When a (001)-oriented surface of tetragonal NbS$_{2}$ [P4$_{2}$/mnm] (6.6-Å-thick slab) is calculated with vdW-DF-C09 (remark: doubtful: it includes the strain energy of another functional's geometry), the surface energy γ is 1.1 J/m^2.
When a (100)-oriented surface of perovskite LaScO$_{3}$ (8.6-Å-thick slab) is calculated with SevenNet-l3i5 (machine-learned potential), the surface energy γ is 1.0 J/m^2.
When the (111) surface of Al [Fm-3m] (21.0 Å film) is calculated with PBEsol, the surface energy γ is 1.0 J/m^2. As measured, Al (fcc, Fm-3m) has a mean surface energy of 1.169 J/m² (polycrystal, ultrasonic measurement).
When a (110)-oriented surface of tetragonal IrRhAl$_{2}$ [P4/mmm] (4.2-Å-thick slab) is calculated with PET-OMat-S (machine-learned potential), the surface energy γ is 1.9 J/m^2.
We ran PBEsol on a (100)-oriented surface of monoclinic Ti$_{6}$CN$_{5}$ [C2/m] (13.6-Å-thick slab) (remark: doubtful: it includes the strain energy of another functional's geometry) and found that its surface energy γ is 3.0 J/m^2.
When the (11-20) surface of Si3CGe2 [P3m1] (3.6 Å film) is calculated with PBEsol, the surface energy γ is 0.6 J/m^2.
We ran r2SCAN+D3(BJ) on a (11$\bar{2}$0)-oriented surface of rhombohedral ordered Ga$_{0.5}$Al$_{1.5}$O$_{3}$ [R$\bar{3}$] (9.8-Å-thick slab) and found that its surface energy γ is 2.0 J/m^2.
When a (001)-oriented surface of Ir (17.3-Å-thick slab) is calculated with WC (remark: doubtful: it includes the strain energy of another functional's geometry), the surface energy γ is 3.3 J/m^2.
We ran MEAM (force field) on a (110)-oriented surface of β-NiMn (16.3-Å-thick slab) and found that its surface energy γ is 0.9 J/m^2.
When a (100)-oriented surface of tetragonal BaLiTeF [P4/nmm] (8.9-Å-thick slab) is calculated with PBEsol, the surface energy γ is 0.6 J/m^2.
We ran EAM (force field) on a (010)-oriented surface of orthorhombic W$_{3}$Re [Immm] (8.9-Å-thick slab) and found that its surface energy γ is 2.3 J/m^2.
When a (100)-oriented surface of monoclinic WMoGe$_{2}$Si$_{2}$ [C2/m] (4.0-Å-thick slab) is calculated with PET-MAD-S 1.6 (machine-learned potential), the surface energy γ is 1.6 J/m^2.
When the (010) surface of BaSe2 [C2/c] (7.2 Å film) is calculated with r²SCAN, the surface energy γ is 0.6 J/m^2.
When a (11$\bar{2}$0)-oriented surface of hexagonal MoN [P6$_{3}$/mmc] (5.7-Å-thick slab) is calculated with PBE, the surface energy γ is 2.2 J/m^2.
When a (010)-oriented surface of monoclinic ScVB$_{2}$ [P2$_{1}$/m] (6.1-Å-thick slab) is calculated with PBEsol, the surface energy γ is 2.9 J/m^2.
When a (100)-oriented surface of orthorhombic Si$_{2}$CGe [Pmn2$_{1}$] (6.7-Å-thick slab) is calculated with LDA, the surface energy γ is 1.4 J/m^2.
When a (010)-oriented surface of orthorhombic Ba$_{2}$AlSb [Amm2] (7.9-Å-thick slab) is calculated with PBE, the surface energy γ is 0.6 J/m^2.
We ran PBE on a (100)-oriented surface of monoclinic Na$_{2}$BiSbO$_{4}$ [C2] (8.8-Å-thick slab) and found that its surface energy γ is 0.4 J/m^2.
When a (100)-oriented surface of tetragonal InBi [P4/nmm] (14.9-Å-thick slab) is calculated with PBEsol (remark: doubtful: it includes the strain energy of another functional's geometry), the surface energy γ is 0.5 J/m^2.
We ran r²SCAN on a (111)-oriented surface of NaTl-type LiZn [Fd$\bar{3}$m] (3.5-Å-thick slab) (remark: doubtful: it includes the strain energy of another functional's geometry) and found that its surface energy γ is 0.6 J/m^2.
When a (100)-oriented surface of orthorhombic MnCoSi [Pnma] (5.6-Å-thick slab) is calculated with BLYP (remark: doubtful: it includes the strain energy of another functional's geometry), the surface energy γ is 1.8 J/m^2.
We ran r²SCAN on a (0001)-oriented surface of Ru (6.4-Å-thick slab) (remark: doubtful: it includes the strain energy of another functional's geometry) and found that its surface energy γ is 2.7 J/m^2.
When a (110)-oriented surface of galena (PbS) (8.5-Å-thick slab) is calculated with PBE, the surface energy γ is 0.3 J/m^2.
When a (100)-oriented surface of polar orthorhombic ZrO$_{2}$ (13.3-Å-thick slab) is calculated with rigid-ion Morse (force field) (remark: doubtful: the cell isn't fully relaxed), the surface energy γ is 2.0 J/m^2. Measurements on ZrO2 (phase not stated) find a mean surface energy of 0.6 J/m².
We ran r²SCAN on a (11$\bar{2}$0)-oriented surface of rhombohedral Li$_{2}$Si [R$\bar{3}$m] (4.3-Å-thick slab) (remark: doubtful: it includes the strain energy of another functional's geometry) and found that its surface energy γ is 0.6 J/m^2.
When the (11-20) surface of ZrTiN2 [P-6m2] (7.6 Å film) is calculated with PBEsol, the surface energy γ is 2.8 J/m^2.
When a (100)-oriented surface of orthorhombic HfPtGe$_{2}$ [Pmn2$_{1}$] (3.8-Å-thick slab) is calculated with AM05 (remark: doubtful: it includes the strain energy of another functional's geometry), the surface energy γ is 1.4 J/m^2.
When a (100)-oriented surface of tetragonal YNi$_{2}$P$_{2}$ [I4/mmm] (7.7-Å-thick slab) is calculated with PBEsol, the surface energy γ is 1.7 J/m^2.
We ran revPBE on a (010)-oriented surface of orthorhombic PtNiGeSi [Pmc2$_{1}$] (12.0-Å-thick slab) (remark: doubtful: it includes the strain energy of another functional's geometry) and found that its surface energy γ is 1.5 J/m^2.
We ran CHGNet 0.3.0 (machine-learned potential) on a (0001)-oriented surface of hcp Tl (8.3-Å-thick slab) and found that its surface energy γ is 0.2 J/m^2. In experiments on Tl (phase not stated), the mean surface energy is 0.56 J/m² (553 K).
We ran PBE on a (11$\bar{2}$0)-oriented surface of 1T-PtTe$_{2}$ (8.1-Å-thick slab) (remark: doubtful: it includes the strain energy of another functional's geometry) and found that its surface energy γ is 0.8 J/m^2.
When a (11$\bar{2}$0)-oriented surface of B4 MgSe (4.2-Å-thick slab) is calculated with PET-OMat-S (machine-learned potential), the surface energy γ is 0.4 J/m^2.